Calculated properties

Formula; Case; Method; Remark; Result
amorphous In-Zn oxide (In:Zn = 1:5); H on metal at interstitial H (charge -1); HSE06 on r²SCAN geometries; "such values missed their lab check, which had only other elements; a learned potential made the glass; most sites probably have a lower form"; "avg. absolute ²H QCC (C_Q, 8 sites) 0.060 MHz; lower end of the range of ²H C_Q magnitudes at 8 sites 0.048 MHz; unsigned quadrupolar coupling C_Q of the ²H nucleus, greatest value among 8 sites 0.081 MHz; standard deviation (1σ) of the magnitude of the ²H quadrupolar coupling constant C_Q over 8 sites 0.012 MHz"
free-standing ZrO2 slab (parent phase: tetragonal P42/nmc, orientation: (100), cation layers: 8); Miller indices refer to a 3.6 × 3.6 × 5.2 Å cell, 1×2 supercell, clean surfaces; r²SCAN+rVV10; "not checked against measurements; it may have no barrier to the lower form; only metastable"; "ECN of cation layer 1 from the higher-vacuum-level face 5.5; ECN of cation layer 2 from the higher-vacuum-level face 6.3; ECN of cation layer 3 from the higher-vacuum-level face 7.0; ECN of cation layer 4 from the higher-vacuum-level face 6.6; ECN of cation layer 5 from the higher-vacuum-level face 6.8; ECN of cation layer 6 from the higher-vacuum-level face 6.4"